Relaxed structures from a DFT study of interstitial Zn at the Al core of the 30° Shockley partial in AlSb (F-43m)

They can include metastable forms and reference structures, such as a clean host or a free molecule. Learned potentials proposed many of the starting structures, and made any amorphous part.

The defect in the dipole's cell (Al288Sb288Zn, charge +2), relaxed in r2SCAN:
577
Lattice="23.3494 -21.4254 1.0394 22.1577 21.4254 -0.9375 0 0 17.4789" pbc="T T T"
Sb 13.611 10.241 -0.401
Al 16.151 11.127 -0.27
Al 31.292 11.133 -0.334
Sb 18.727 6.68 -0.215
Sb 26.303 6.67 -0.179
Al 21.254 7.562 -0.178
Al 28.811 7.566 -0.236
Sb 21.226 10.235 -0.195
Sb 28.785 10.232 -0.243
Al 23.749 11.123 -0.189
Sb 16.182 13.812 -0.248
Sb 23.752 13.797 -0.153
Al 18.723 14.692 -0.161
Al 26.269 14.688 -0.184
Sb 23.862 3.103 -0.091
Al 18.797 4.009 -0.141
Al 26.367 4 -0.115
Sb 18.791 17.367 -0.074
Sb 26.296 17.362 -0.103
Al 23.999 0.434 0.04
Al 16.572 0.454 0.047
Al 21.328 18.283 -0.044
Sb 14.118 -0.491 0.135
Al 14.141 -3.172 0.297
Al 29.249 -3.137 0.263
Sb 31.907 -7.574 0.421
Sb 34.458 -3.931 0.406
Al 35.081 0.799 0.377
Al 11.683 -6.868 0.496
Al 34.441 -6.647 0.518
Sb 11.71 -4.24 0.505
Sb 9.136 -7.638 0.637
Al 6.641 -3.153 0.767
Al 37.018 -3.108 0.895
Sb 6.694 -0.461 0.924
Al 4.247 0.482 1.033
Sb 44.889 -0.462 1.162
Al 42.387 0.442 1.191
Sb 4.609 3.138 1.315
Sb 37.281 -0.436 1.398
Al 7.177 4.005 1.391
Sb 7.237 6.685 1.493
Al 37.657 4.095 1.559
Sb 37.619 6.75 1.65
Al 9.788 7.537 1.7
Sb 12.438 3.069 1.823
Sb 35.126 3.233 1.794
Al 32.565 7.646 1.825
Sb 32.564 10.297 1.841
Al 12.342 11.158 1.759
Al 14.965 3.999 1.95
Sb 14.909 6.676 1.865
Sb 30.083 6.687 1.941
Sb 17.428 10.241 1.927
Sb 10.432 -0.673 1.993
Al 30.133 4.017 1.996
Sb 22.521 6.671 2.015
Al 17.444 7.563 1.955
Al 25.038 7.559 2.006
Sb 25.008 10.23 1.993
Al 19.961 11.124 1.988
Al 27.523 11.117 1.951
Sb 19.979 13.8 2.024
Sb 27.517 13.786 1.984
Al 22.506 14.695 2.043
Sb 32.852 -0.421 2.077
Sb 20.073 3.112 2.068
Sb 27.639 3.109 2.074
Al 22.591 3.999 2.083
Sb 22.56 17.37 2.131
Al 25.084 18.279 2.11
Sb 25.278 -0.466 2.234
Al 20.24 0.445 2.245
Al 27.771 0.441 2.214
Al 22.919 -17.391 2.35
Sb 17.734 -0.451 2.292
Al 12.818 0.443 2.251
Sb 20.396 -18.301 2.377
Sb 22.994 -14.715 2.436
Al 25.523 -13.825 2.448
Al 22.988 -6.692 2.449
Sb 22.922 -4.02 2.377
Al 17.878 -3.123 2.403
Al 25.44 -3.136 2.386
Al 17.982 -13.8 2.496
Sb 17.977 -11.133 2.53
Sb 25.55 -11.145 2.48
Al 28.083 -10.261 2.529
Al 20.496 -10.248 2.481
Sb 20.468 -7.577 2.464
Sb 28.08 -7.578 2.5
Al 15.422 -6.703 2.548
Sb 15.377 -4.031 2.497
Sb 30.579 -3.994 2.482
Al 33.12 -3.095 2.531
Al 30.615 -6.687 2.581
Al 10.396 -3.286 2.615
Sb 33.165 -11.189 2.689
Al 12.934 -10.277 2.675
Sb 12.92 -7.619 2.709
Sb 35.717 -7.564 2.738
Al 7.87 -6.759 2.836
Sb 7.882 -4.096 2.901
Al 38.269 -6.719 2.97
Al 8.155 0.452 2.997
Al 35.191 0.662 3.021
Sb 38.333 -4.032 3.056
Al 40.895 -3.148 3.156
Sb 3.086 -0.465 3.229
Al 0.6 0.458 3.282
Sb 41.139 -0.471 3.377
Al 38.674 0.47 3.564
Sb 8.498 3.077 3.56
Sb 38.809 3.151 3.748
Al 11.075 3.903 3.941
Sb 11.072 6.608 3.915
Al 36.377 7.618 3.855
Al 33.839 4.134 4.029
Sb 33.848 6.779 3.974
Al 13.606 7.543 4.026
Sb 13.611 10.24 3.968
Al 31.298 11.151 4.04
Al 28.817 7.573 4.13
Sb 28.792 10.241 4.125
Al 16.151 11.122 4.102
Sb 16.179 13.806 4.127
Sb 16.252 3.109 4.176
Sb 31.4 3.113 4.174
Al 18.785 4 4.232
Sb 18.719 6.674 4.156
Sb 26.309 6.675 4.19
Al 21.247 7.56 4.193
Sb 21.226 10.235 4.176
Al 23.749 11.127 4.181
Sb 23.762 13.803 4.218
Al 18.718 14.69 4.21
Al 26.283 14.697 4.186
Al 31.555 0.442 4.32
Sb 23.87 3.107 4.277
Al 26.375 4.005 4.252
Sb 18.778 17.369 4.304
Sb 26.337 17.376 4.267
Al 21.316 18.276 4.329
Sb 21.532 -0.456 4.424
Sb 29.06 -0.465 4.4
Al 16.405 0.447 4.442
Al 24.031 0.439 4.411
Sb 24.168 -18.29 4.527
Al 26.705 -17.388 4.546
Al 19.178 -17.387 4.586
Sb 26.782 -14.712 4.637
Al 21.742 -13.817 4.628
Sb 24.261 -7.58 4.641
Sb 19.149 -4.02 4.584
Sb 26.732 -4.025 4.589
Al 21.657 -3.127 4.554
Al 29.256 -3.132 4.633
Sb 13.877 -0.472 4.56
Sb 19.22 -14.711 4.667
Al 29.322 -13.83 4.706
Sb 21.754 -11.142 4.663
Sb 29.36 -11.145 4.727
Al 16.723 -10.252 4.726
Al 24.28 -10.256 4.661
Sb 16.697 -7.585 4.716
Al 19.209 -6.691 4.651
Al 26.79 -6.701 4.67
Al 14.097 -3.14 4.671
Sb 14.213 -11.157 4.823
Al 31.9 -10.263 4.847
Sb 31.918 -7.562 4.79
Sb 34.494 -3.911 4.786
Al 11.623 -6.691 4.875
Al 34.453 -6.632 4.888
Sb 11.588 -3.996 4.889
Sb 9.126 -7.611 5.011
Al 6.706 -3.161 5.133
Al 37.082 -3.131 5.249
Sb 6.969 -0.478 5.239
Al 4.439 0.451 5.375
Sb 44.839 -0.468 5.541
Al 42.356 0.454 5.604
Al 35.139 0.712 5.598
Sb 37.475 -0.497 5.747
Sb 4.636 3.123 5.676
Al 7.193 3.996 5.741
Sb 7.246 6.679 5.85
Al 37.637 4.124 5.961
Sb 37.639 6.772 6.026
Al 9.793 7.538 6.062
Al 12.342 11.157 6.127
Sb 12.397 3.043 6.216
Sb 35.135 3.289 6.171
Sb 14.896 6.659 6.24
Al 32.58 7.618 6.185
Sb 32.569 10.276 6.202
Al 14.942 3.975 6.329
Sb 30.087 6.687 6.306
Al 17.434 7.554 6.327
Sb 17.423 10.234 6.299
Al 27.521 11.114 6.319
Sb 20.075 3.113 6.433
Sb 27.641 3.106 6.442
Al 22.591 4.001 6.447
Al 30.132 4.018 6.355
Sb 22.521 6.671 6.382
Al 25.036 7.56 6.372
Sb 25.005 10.23 6.362
Al 19.957 11.122 6.358
Sb 19.977 13.801 6.394
Sb 27.512 13.781 6.359
Al 22.506 14.696 6.411
Sb 32.908 -0.428 6.514
Sb 22.562 17.373 6.498
Al 25.087 18.285 6.468
Sb 17.754 -0.459 6.593
Sb 25.299 -0.462 6.611
Al 20.25 0.445 6.577
Al 27.804 0.438 6.581
Al 22.925 -17.387 6.725
Sb 20.399 -18.295 6.76
Sb 22.991 -14.712 6.807
Al 25.519 -13.817 6.82
Sb 25.548 -11.141 6.85
Sb 20.472 -7.571 6.84
Al 22.993 -6.689 6.821
Sb 15.377 -4.039 6.837
Sb 22.929 -4.016 6.751
Sb 30.583 -4.005 6.847
Al 17.877 -3.129 6.756
Al 25.448 -3.132 6.756
Al 12.665 0.425 6.803
Al 17.998 -13.788 6.869
Sb 17.984 -11.123 6.904
Al 28.082 -10.261 6.901
Al 20.503 -10.242 6.853
Sb 28.079 -7.579 6.869
Al 15.425 -6.71 6.901
Al 30.614 -6.692 6.949
Al 33.116 -3.091 6.898
Al 12.934 -10.286 7.004
Sb 12.922 -7.628 7
Sb 33.165 -11.188 7.055
Sb 35.714 -7.566 7.11
Al 7.863 -6.766 7.22
Al 10.371 -3.281 7.191
Al 38.268 -6.731 7.35
Sb 7.862 -4.108 7.31
Sb 38.33 -4.048 7.445
Al 40.89 -3.152 7.545
Sb 3.11 -0.455 7.529
Al 0.609 0.456 7.62
Al 8.001 0.481 7.552
Sb 10.369 -0.665 7.807
Sb 41.148 -0.478 7.803
Al 38.695 0.491 7.907
Sb 8.46 3.108 7.95
Sb 38.823 3.158 8.12
Al 36.371 7.646 8.224
Al 11.053 3.919 8.323
Sb 11.063 6.619 8.287
Sb 13.609 10.241 8.337
Al 33.838 4.127 8.352
Sb 33.853 6.777 8.359
Al 13.602 7.546 8.397
Al 31.293 11.129 8.401
Sb 16.273 3.11 8.543
Sb 31.391 3.143 8.549
Sb 18.725 6.681 8.526
Al 28.811 7.567 8.494
Sb 21.225 10.235 8.545
Sb 28.785 10.232 8.492
Al 16.151 11.121 8.475
Sb 16.18 13.805 8.506
Sb 23.859 3.104 8.643
Al 18.795 4.01 8.599
Al 26.364 4.002 8.615
Sb 26.303 6.671 8.556
Al 21.252 7.562 8.561
Al 23.748 11.123 8.551
Sb 23.752 13.797 8.589
Al 18.72 14.692 8.583
Al 26.269 14.687 8.556
Sb 26.296 17.361 8.638
Al 31.592 0.484 8.671
Sb 18.785 17.371 8.685
Al 21.327 18.28 8.704
Sb 21.489 -0.455 8.792
Sb 29.102 -0.46 8.772
Al 23.998 0.434 8.768
Al 16.57 0.454 8.786
Sb 24.172 -18.293 8.896
Al 26.712 -17.394 8.906
Al 21.645 -3.124 8.92
Sb 14.116 -0.492 8.874
Al 19.185 -17.378 8.969
Sb 19.226 -14.705 9.042
Sb 26.783 -14.717 8.998
Al 21.747 -13.814 9.003
Sb 21.759 -11.14 9.034
Al 24.283 -10.254 9.033
Sb 24.267 -7.578 9.011
Al 19.198 -6.686 9.021
Al 26.794 -6.697 9.039
Sb 19.132 -4.013 8.954
Sb 26.741 -4.019 8.958
Al 14.14 -3.172 9.036
Al 29.268 -3.132 8.998
Al 29.325 -13.845 9.07
Sb 29.357 -11.158 9.095
Al 16.715 -10.245 9.097
Sb 16.682 -7.576 9.089
Sb 14.193 -11.118 9.194
Al 31.896 -10.275 9.217
Sb 31.907 -7.575 9.161
Al 11.683 -6.868 9.235
Sb 11.71 -4.24 9.244
Sb 34.463 -3.939 9.156
Al 34.442 -6.653 9.264
Sb 9.136 -7.641 9.375
Al 6.641 -3.153 9.508
Al 37.034 -3.158 9.619
Sb 6.695 -0.461 9.665
Al 4.247 0.482 9.778
Sb 44.882 -0.464 9.92
Sb 37.344 -0.482 10.003
Al 42.383 0.448 10.009
Sb 4.608 3.137 10.057
Al 7.176 4.004 10.131
Sb 7.236 6.683 10.232
Al 37.65 4.117 10.338
Sb 37.631 6.767 10.386
Al 9.787 7.535 10.44
Al 35.093 0.723 10.493
Sb 35.116 3.322 10.542
Al 12.34 11.152 10.499
Sb 12.437 3.069 10.562
Sb 14.908 6.677 10.605
Al 32.572 7.635 10.554
Sb 32.566 10.288 10.573
Sb 10.433 -0.673 10.732
Al 14.965 4 10.689
Al 30.11 4.034 10.725
Sb 30.08 6.699 10.674
Al 17.443 7.564 10.697
Al 25.038 7.559 10.743
Sb 17.427 10.241 10.673
Sb 25.008 10.229 10.732
Al 19.96 11.123 10.728
Al 27.524 11.116 10.688
Sb 27.518 13.785 10.722
Sb 20.072 3.112 10.806
Sb 27.626 3.108 10.804
Al 22.591 3.999 10.819
Sb 22.521 6.67 10.754
Sb 19.978 13.799 10.766
Al 22.505 14.694 10.785
Sb 32.815 -0.47 10.928
Al 27.773 0.439 10.918
Sb 22.56 17.369 10.877
Al 25.084 18.277 10.852
Sb 17.733 -0.452 11.029
Sb 25.279 -0.466 10.955
Al 12.818 0.443 10.991
Al 20.239 0.445 10.98
Sb 20.402 -18.297 11.14
Al 22.928 -17.391 11.099
Sb 22.924 -4.019 11.113
Al 17.878 -3.123 11.141
Al 25.442 -3.135 11.118
Sb 22.993 -14.716 11.18
Al 17.993 -13.792 11.242
Al 25.523 -13.827 11.19
Sb 25.547 -11.149 11.22
Al 20.5 -10.245 11.221
Sb 20.47 -7.574 11.203
Sb 28.073 -7.586 11.24
Al 22.99 -6.691 11.186
Sb 15.377 -4.031 11.236
Sb 30.568 -4.015 11.223
Sb 17.981 -11.127 11.269
Al 28.079 -10.268 11.269
Al 15.421 -6.704 11.286
Al 30.606 -6.703 11.322
Al 33.11 -3.14 11.293
Sb 33.162 -11.193 11.429
Al 12.934 -10.277 11.412
Sb 12.92 -7.619 11.447
Al 10.397 -3.286 11.355
Sb 35.711 -7.573 11.484
Al 7.872 -6.762 11.574
Sb 7.884 -4.098 11.639
Al 38.258 -6.716 11.72
Al 8.158 0.452 11.737
Sb 38.306 -4.03 11.82
Al 40.868 -3.141 11.91
Sb 3.085 -0.467 11.972
Al 0.598 0.455 12.037
Sb 41.047 -0.459 12.154
Al 38.549 0.479 12.282
Sb 8.499 3.077 12.3
Sb 38.794 3.15 12.509
Al 36.372 7.617 12.596
Al 11.076 3.903 12.681
Al 33.802 4.147 12.736
Sb 11.072 6.607 12.655
Sb 33.838 6.789 12.723
Sb 13.61 10.239 12.709
Al 13.607 7.542 12.767
Al 16.148 11.13 12.845
Al 31.301 11.147 12.775
Sb 16.253 3.109 12.915
Sb 31.361 3.143 12.907
Sb 18.721 6.672 12.896
Sb 26.309 6.674 12.928
Al 21.249 7.559 12.932
Al 28.816 7.577 12.869
Sb 21.227 10.233 12.915
Sb 28.792 10.244 12.864
Al 23.751 11.125 12.921
Sb 16.171 13.817 12.876
Al 18.713 14.694 12.948
Al 26.285 14.695 12.925
Al 31.462 0.482 13.034
Sb 23.868 3.106 13.015
Al 18.787 3.998 12.972
Al 26.371 4.004 12.99
Sb 23.764 13.8 12.957
Sb 18.769 17.37 13.045
Sb 26.339 17.373 13.006
Sb 29.002 -0.474 13.126
Al 24.03 0.438 13.138
Al 21.306 18.279 13.069
Sb 21.532 -0.458 13.157
Al 16.408 0.447 13.182
Sb 24.166 -18.293 13.277
Al 19.164 -17.392 13.345
Al 26.703 -17.391 13.29
Sb 19.148 -4.021 13.323
Sb 26.721 -4.03 13.326
Al 21.658 -3.128 13.29
Sb 13.879 -0.472 13.3
Sb 19.214 -14.715 13.414
Sb 26.779 -14.716 13.378
Al 21.736 -13.821 13.373
Al 29.318 -13.836 13.447
Sb 21.75 -11.145 13.403
Al 24.275 -10.26 13.401
Sb 24.255 -7.584 13.38
Al 19.209 -6.692 13.39
Al 26.783 -6.707 13.409
Al 14.098 -3.141 13.41
Al 29.243 -3.14 13.367
Sb 29.353 -11.154 13.467
Al 16.721 -10.253 13.466
Sb 16.696 -7.585 13.455
Sb 31.903 -7.58 13.532
Sb 34.463 -3.952 13.539
Sb 14.211 -11.157 13.561
Al 31.892 -10.276 13.588
Al 11.623 -6.691 13.614
Al 34.436 -6.658 13.637
Sb 11.589 -3.997 13.628
Sb 9.128 -7.615 13.748
Al 6.708 -3.162 13.872
Al 37.019 -3.091 13.994
Sb 6.973 -0.48 13.977
Al 4.444 0.449 14.113
Sb 44.808 -0.464 14.278
Sb 37.258 -0.45 14.43
Al 42.307 0.438 14.38
Sb 4.638 3.122 14.416
Al 7.195 3.996 14.481
Sb 7.247 6.679 14.59
Al 37.616 4.11 14.74
Sb 37.623 6.764 14.765
Al 9.793 7.537 14.803
Sb 35.082 3.317 14.876
Al 32.575 7.626 14.934
Sb 32.567 10.282 14.944
Al 12.343 11.156 14.869
Sb 12.398 3.043 14.956
Sb 14.897 6.658 14.98
Sb 30.081 6.696 15.049
Sb 17.424 10.234 15.037
Al 14.944 3.974 15.069
Al 30.119 4.031 15.105
Sb 22.523 6.67 15.122
Al 17.435 7.554 15.066
Al 25.039 7.558 15.113
Sb 25.007 10.227 15.102
Al 19.958 11.122 15.095
Al 27.522 11.113 15.061
Sb 19.978 13.8 15.128
Sb 27.513 13.78 15.099
Al 22.506 14.696 15.148
Sb 32.699 -0.487 15.187
Sb 20.078 3.111 15.173
Sb 27.632 3.108 15.184
Al 22.594 3.999 15.189
Sb 22.563 17.372 15.231
Al 25.087 18.284 15.204
Sb 17.758 -0.459 15.332
Sb 25.274 -0.466 15.348
Al 20.256 0.444 15.316
Al 27.769 0.438 15.317
Al 35.042 0.711 15.278
Sb 20.383 -18.305 15.514
Al 22.907 -17.394 15.469
Sb 22.984 -14.718 15.549
Sb 22.923 -4.019 15.491
Al 17.878 -3.129 15.496
Al 25.441 -3.136 15.495
Al 12.666 0.425 15.543
Al 17.983 -13.792 15.614
Al 25.512 -13.824 15.561
Sb 17.979 -11.126 15.644
Sb 25.54 -11.148 15.59
Al 28.074 -10.271 15.641
Al 20.498 -10.245 15.594
Sb 20.468 -7.574 15.579
Sb 28.064 -7.592 15.61
Al 15.426 -6.71 15.641
Al 22.988 -6.692 15.561
Sb 15.378 -4.039 15.576
Sb 30.544 -4.03 15.59
Al 33.068 -3.121 15.634
Al 12.935 -10.286 15.745
Sb 12.923 -7.628 15.74
Al 30.596 -6.713 15.691
Sb 33.165 -11.19 15.796
Sb 35.717 -7.57 15.852
Al 10.372 -3.281 15.931
Al 7.865 -6.768 15.958
Sb 7.863 -4.11 16.049
Al 38.257 -6.688 16.091
Sb 38.31 -3.999 16.182
Al 40.885 -3.122 16.28
Sb 3.111 -0.456 16.261
Al 0.609 0.453 16.344
Al 8.002 0.481 16.291
Sb 10.37 -0.665 16.547
Sb 41.046 -0.466 16.537
Zn 38.601 0.461 16.584
Sb 8.462 3.108 16.69
Sb 38.795 3.092 16.858
Sb 11.064 6.619 17.027
Al 36.37 7.647 16.967
Al 11.054 3.919 17.062
Al 33.838 4.152 17.084
Sb 33.844 6.797 17.117
Al 13.603 7.546 17.137
Sb 16.275 3.109 17.282
Sb 31.395 3.137 17.282
Al 31.493 0.466 17.36
Sb 21.49 -0.455 17.537
Sb 29.027 -0.47 17.525
Sb 24.172 -18.296 17.632
Al 26.71 -17.394 17.644
Al 19.127 -17.387 17.706
Sb 26.783 -14.718 17.737
Al 21.736 -13.818 17.742
Sb 19.133 -4.013 17.695
Sb 26.727 -4.027 17.701
Al 21.645 -3.125 17.662
Sb 19.217 -14.712 17.78
Al 29.325 -13.845 17.81
Sb 29.357 -11.158 17.834
Sb 21.754 -11.144 17.773
Al 24.278 -10.258 17.774
Al 16.714 -10.244 17.837
Sb 16.682 -7.575 17.829
Sb 24.26 -7.583 17.752
Al 19.198 -6.686 17.762
Al 26.787 -6.703 17.781
Sb 14.193 -11.118 17.936
Al 31.896 -10.274 17.957
